Simulation summary

compound & symmetry & case & method & remark & result & experiment \\
\hline
2H-SiC(10$\bar{1}$0) slab & P6$_{3}$mc & slab thickness 8.0 Å, H-passivated & HSE06@PBE & - & theoretical smallest direct gap 4.194 eV & bulk SiC (cubic, F-43m): smallest direct gap = 6.0 eV (300 K) \\
MnNiSeTe(11$\bar{2}$0) slab & P3m1 & 5.8 Å slab & DFT-PBEsol & - & magnetization M 0.64 Bohr magnetons per atom & - \\
Ga$_{4}$Al$_{2}$As$_{5}$N & Pm & - & PW91 & doubtful: it includes the strain energy of another functional's geometry & ΔE$_{mix}$ vs. Pm Ga$_{2}$AlN$_{3}$ and Pm Ga$_{2}$AlAs$_{3}$ 110.4 meV per atom & - \\
RuAl & R-3m & under -1.5% of biaxial strain in the (111) plane & DFT-PBE & - & DOS within ~0.4 eV of E$_{F}$ 0.712 states/eV per atom & - \\
HfTi$_{2}$NbSi$_{8}$ & Pm & neutral vacancy on the Si sublattice ($\mathrm{V_{Si}}$) (site 7 of 8), simulation box of 24 atoms & DFT-r2SCAN & - & DOS within ~0.4 eV of E$_{F}$ 0.296 states/eV per atom & - \\
ThAl$_{4}$C$_{4}$ & I4/m & - & DFT-r2SCAN & - & DOS within ~0.4 eV of E$_{F}$ 0.067 states/eV per atom & - \\
ordered MgIn$_{0.5}$Al$_{1.5}$O$_{4}$ & R$\bar{3}$m & neutral vacancy on the Al sublattice ($\mathrm{V_{Al}}$), 28-atom supercell, elemental reference states & MACE-MPA-0 (machine-learned potential) & - & defect formation energy 11.26 eV & - \\
NaYSe$_{2}$ & R$\bar{3}$m & - & DFT-r2SCAN & - & static ε$_{r}$ 12.8 & - \\
PdSeS & P21/c & neutral Pd vacancy (site 1 of 2), 24-atom cell & SCAN & - & theoretical HOMO-LUMO gap 0.000 eV & - \\
LiCd$_{3}$ & Pm$\bar{3}$m & - & DFT-PBE & - & B$_{0}$ 39 GPa & - \\
Zn2SSe & P-4m2 & - & DFT-PBEsol & - & theoretical widest DOS gap near the Fermi level E$_{F}$ 1.555 eV; theoretical HOMO-LUMO gap 1.555 eV & - \\
RhCo & P-6m2 & (11-20) surface, 6.6 Å film & RPBE & - & theoretical energy band gap 0.00 eV & - \\
ScGe$_{2}$SbS$_{5}$ & P3m1 & two-dimensional structure, layer count 1 & r²SCAN+rVV10 & doubtful & valence band maximum below the vacuum level 6.52 eV & - \\
Ge5Si7 & P3m1 & - & DFT-PBEsol & - & formation energy from the elements 0.03 eV atom⁻¹ & - \\
In$_{3}$PAs$_{2}$(11$\bar{2}$0) slab & P3m1 & 6.4 Å slab & DFT-PBEsol & - & electron affinity 4.62 eV & - \\
BaHfAl4 & F-43m & Zr substituting for Hf, 1 in 4 & AM05 & - & DOS within ~0.4 eV of E$_{F}$ 0.614 states/eV per atom & - \\
ordered In$_{0.5}$Ga$_{0.5}$P$_{0.5}$As$_{0.5}$ & Cm & - & DFT-PBEsol & - & mean nearest-neighbour (NN) distance of arsenic for a coordination number of 4 2.538 Å & - \\
HgZnSiSe4 & I-4 & Bi substituting for Si, 1 in 5 & DFT-PBE & - & net μ$_{spin}$ per cell 1 Bohr magnetons; largest local magnetic moment (spin contribution) 0.213 Bohr magnetons & - \\
Al3GaO6 & R-3 & neutral Al vacancy (site 1 of 2), 40-atom cell, from the pure elements & r²SCAN+rVV10 & doubtful: it includes the strain energy of another functional's geometry & defect formation energy 13.45 eV & - \\
InCr$_{3}$O$_{4}$Cl$_{4}$ & Pmm2 & two-dimensional structure, N = 2 layers & r²SCAN+rVV10 & - & magnetization M 0.75 Bohr magnetons per atom & - \\
1T-HfSe$_{2}$ & P$\bar{3}$m1 & two-dimensional structure, layer count 1 & DFT (LDA) & - & electron affinity 5.25 eV & - \\
Zr$_{3}$C$_{2}$ & R3m & Si substituting for C ($\mathrm{Si_{C}}$) (site 1 of 2), 12.5% Si doping & DFT-PBE & doubtful: the average over energy may be far from the value at the Fermi level itself, and can even change the other way & DOS within ~0.4 eV of E$_{F}$ 0.484 states/eV per atom & - \\
ordered Mg$_{0.75}$Zn$_{0.25}$O & C2/m & N substituting for O ($\mathrm{N_{O}}$) (next to 5 Mg and 1 Zn), 12.5% N doping & DFT-PBE & - & unit-cell parameter a 10.12 Å; lattice parameter b 3.052 Å; unit cell dimension c 5.200 Å; average distance from the dopant site to its 6 nearest neighbors 2.145 Å; ΔV/V (per-atom volumes) 1.313 % & - \\
PbSnSeTe & R3m & neutral Te vacancy, 28-atom cell & DFT-PBEsol & - & mean outward NN displacement Δr around the defect -0.149 Å; largest displacement magnitude among host-lattice atoms 0.378 Å & - \\
Nb$_{2}$WVO$_{8}$ & Cmm2 & neutral vacancy on the O sublattice ($\mathrm{v_{O}}$) (site 4 of 4), simulation box of 24 atoms & DFT-HSE06 & not the ground state & net μ$_{spin}$ per cell 5.994 Bohr magnetons; largest local magnetic moment (spin contribution) 1.528 Bohr magnetons & - \\
AlBN$_{2}$ & - & two-dimensional structure & DFT (LDA) & - & electron affinity 1.85 eV & - \\
PtS & - & (101) film, about 9 Å thick, with Se for the outermost S & HSE06@PBE & - & theoretical smallest direct gap 0.995 eV & - \\
AlSb & F-43m & - & DFT-PBE & - & theoretical smallest direct gap 1.540 eV & smallest direct gap = 2.22 eV (single crystal, 300 K, p-type, electroreflectance) \\
ordered Ge$_{0.2}$Si$_{0.8}$ & Cm & neutral vacancy on the Si sublattice ($\mathrm{V_{Si}}$) (site 2 of 5), silicon-rich, 30 atoms/cell & TPSS & doubtful: it includes the strain energy of another functional's geometry & defect formation energy 3.49 eV & - \\
Y2Si3N4O3 & P-421m & (100) surface, 3.8 Å film & DFT-PBE & - & electron affinity 2.40 eV & - \\
ordered Mg$_{0.75}$Zn$_{0.25}$S$_{0.75}$Se$_{0.25}$ & Amm2 & - & DFT-PBE & - & mean nearest-neighbour (NN) distance of magnesium for a coordination number of 4 2.484 Å & - \\
Ni2AuAg & C2/m & - & EAM (force field) & - & Voigt–Reuss–Hill shear modulus 36.64 GPa; Young's modulus (Voigt–Reuss–Hill average) 100.9 GPa; Poisson's ratio (Voigt–Reuss–Hill average) 0.377; polycrystalline longitudinal sound velocity 3.904 km/s; transverse wave speed c$_{T}$ in a polycrystalline solid 1.736 km/s; Debye temperature derived from elastic moduli 239.6 K & - \\